First-principles data

r²SCAN+rVV10 run on ferroelectric o-phase (Pca21) HfO₂ (001) layer between two grounded B-terminated TiB₂ (0001) contacts, abrupt single-domain model, 8 cation planes across the film, AlB₂-type TiB₂ lattice-matched to the film by strain, polarization (cubic fluorite reference) pointing toward higher plane numbers (remark: not checked against measurements) finished: Bader charge averaged over the cations in cation plane 7 = 2.65 e, Bader charge averaged over the cations in cation plane 8 = 2.47 e
r²SCAN+rVV10 run on shorted metal-ferroelectric-metal structure of Pca2_1 Hf₀.₅Zr₀.₅O₂(001) with Mo(110) as top and bottom electrodes, 8 cation planes thick, ordered alloy, at -1% biaxial strain, bcc Mo strained to fit the film, abrupt single-domain model, polarization counted from cubic fluorite, planes counted from the interface that the polarization points away from (remark: not checked against measurements) finished: Bader charge averaged over the cations in cation plane 7 = 2.66 e, Bader charge averaged over the cations in cation plane 8 = 2.30 e
r²SCAN+rVV10 run on ferroelectric o-phase (Pca21) Hf₀.₅Zr₀.₅O₂ (001) layer between two grounded Ti-terminated TiN (111) contacts, 8 cation planes thick, ordered alloy, rock-salt TiN strained to fit the film, abrupt single-domain model, polarization counted from cubic fluorite, polarized from bottom to top, with one O vacancy between cation planes 7 and 8 from the bottom, on a site that is fourfold in the bulk, one per 79 Å², neutral cell, planes counted from the interface that the polarization points away from (remark: not checked against measurements; the film became distorted at an interface) finished: Bader charge averaged over the cations in cation plane 7 = 2.43 e, Bader charge averaged over the cations in cation plane 8 = 1.84 e
r²SCAN+rVV10 run on a shorted capacitor of wurtzite AlN (0001) between IrAl(110) electrodes, 8 cation planes thick, CsCl-type IrAl strained to fit the film, abrupt single-domain model, polarized from bottom to top, with one N moved from the film's outermost layer into the electrode at the top interface, one per 83 Å², neutral cell, planes counted from the interface that the polarization points away from (remark: not checked against measurements; the electrode is strained by up to 5.8%) finished: Bader charge averaged over the cations in cation plane 7 = 2.34 e, Bader charge averaged over the cations in cation plane 8 = 2.20 e
r²SCAN+rVV10 run on shorted metal-ferroelectric-metal structure of Pca2_1 Hf₀.₅Zr₀.₅O₂(001) with W(110) as top and bottom electrodes, 8 cation planes thick, ordered alloy, bcc W strained to fit the film, abrupt single-domain model, polarization counted from cubic fluorite, with 1/2 O added for each outermost cation at its top interface, polarized away from the top interface, planes counted from the interface that the polarization points away from (remark: not checked against measurements) finished: Bader charge averaged over the cations in cation plane 7 = 2.66 e, Bader charge averaged over the cations in cation plane 8 = 2.28 e
r²SCAN+rVV10 run on tetragonal PbTiO₃(001) thin film (space group P4mm) with palladium (001) top and bottom electrodes shorted together, 16 cation planes thick, ending in TiO2 below and PbO above, fcc Pd strained to fit the film, abrupt single-domain model, polarized toward the top interface, planes counted from the interface that the polarization points away from (remark: not checked against measurements) finished: Bader charge averaged over the cations in cation plane 7 = 2.29 e, Bader charge averaged over the cations in cation plane 8 = 1.43 e, Bader charge averaged over the cations in cation plane 9 = 2.29 e, Bader charge averaged over the cations in cation plane 10 = 1.43 e, Bader charge averaged over the cations in cation plane 11 = 2.29 e, Bader charge averaged over the cations in cation plane 12 = 1.43 e
r²SCAN+rVV10 run on Pt(111)/w-Al₀.₆₇Sc₀.₃₃N(0001)/Pt(111) capacitor in short circuit, 8 cation planes thick, ordered alloy with zigzag chains of the rarer cation, at +1% biaxial strain, fcc Pt strained to fit the film, abrupt single-domain model, planes counted from the interface that the polarization points away from (remark: not checked against measurements) finished: Bader charge averaged over the cations in cation plane 7 = 2.23 e, Bader charge averaged over the cations in cation plane 8 = 2.19 e
r²SCAN+rVV10 run on short-circuited MoSi₂(001)/Hf₀.₅Zr₀.₅O₂(001)/MoSi₂(001) capacitor with a ferroelectric Pca2_1 film and Si-terminated electrodes, 8 cation planes thick, ordered alloy, tetragonal MoSi2 strained to fit the film, abrupt single-domain model, polarization counted from cubic fluorite, planes counted from the interface that the polarization points away from (remark: not checked against measurements) finished: Bader charge averaged over the cations in cation plane 7 = 2.67 e, Bader charge averaged over the cations in cation plane 8 = 2.40 e